Calculated properties

rigid-ion Morse (force field) predicts that the ordered Mg0.5Zn0.5O (11-20) surface in P3m1 (4.9-Å-thick slab) has a surface formation energy of 1.3 J/m².
GGA-PBE gives the TiCo6Ge6 (10-11) surface in P6/mmm (7.6-Å-thick slab) a surface formation energy of 1.5 J/m².
GGA-PBEsol predicts that the YAlSi (100) surface in Cmcm (4.0-Å-thick slab) has a surface formation energy of 1.4 J/m².
GGA-PBE gives the WMo2Si6 (001) surface in C222 (6.5-Å-thick slab) (remark: doubtful: it includes the strain energy of another functional's geometry) a surface formation energy of 2.0 J/m².
rVV10 predicts that the C49 TiSi2 (001) surface in Cmcm (8.9-Å-thick slab) (remark: doubtful: it includes the strain energy of another functional's geometry) has a surface formation energy of 1.7 J/m².
GGA-PBE gives the CaBeTiPb2 (100) surface in P4/nmm (4.5-Å-thick slab) a surface formation energy of 0.7 J/m².
revTPSS predicts that the (110) surface of SnHfO4 in I41md (9.7 Å film) (remark: doubtful: it includes the strain energy of another functional's geometry) has a surface formation energy of 1.3 J/m².
GGA-PBEsol gives the CoNiCu (11-20) surface in P3m1 (4.9-Å-thick slab) a surface formation energy of 2.5 J/m².
MACE-MPA-0 (machine-learned potential) predicts that the (11-20) surface of Hg2SeTe in P3m1 (9.1 Å film) has a surface formation energy of 0.1 J/m².
PET-OMAD-S (machine-learned potential) gives the MoSiO4 (100) surface in Cmmm (12.7-Å-thick slab) a surface formation energy of 1.6 J/m².
PET-OMat-S (machine-learned potential) predicts that the (010) surface of orthorhombic MgSiN2 in Pna21 (16.2 Å film) has a surface formation energy of 1.9 J/m².
vdW-DF-cx predicts that the IrPtSi2 (100) surface in Pmn2_1 (5.3-Å-thick slab) (remark: doubtful: it includes the strain energy of another functional's geometry) has a surface formation energy of 2.3 J/m².
PET-OMat-S (machine-learned potential) predicts that the (11-20) surface of BaCaF4 in R-3m (6.2 Å film) has a surface formation energy of 0.4 J/m².
r2SCAN meta-GGA gives the (010) surface of Pt3TeSSe4 in Cm (7.6 Å film) (remark: doubtful: it includes the strain energy of another functional's geometry) a surface formation energy of 1.0 J/m².
SCAN predicts that the ordered MgS0.25Se0.75 (11-20) surface in R3m (10.3-Å-thick slab) (remark: doubtful: it includes the strain energy of another functional's geometry) has a surface formation energy of 0.6 J/m².
Experiment gives Ag (Fm-3m) a mean surface energy of 1.1 J/m² (solid-vapour, at the melting point). WC gives the hcp Ag (0001) surface (12.1-Å-thick slab) (remark: doubtful: it includes the strain energy of another functional's geometry) a surface formation energy of 1.0 J/m².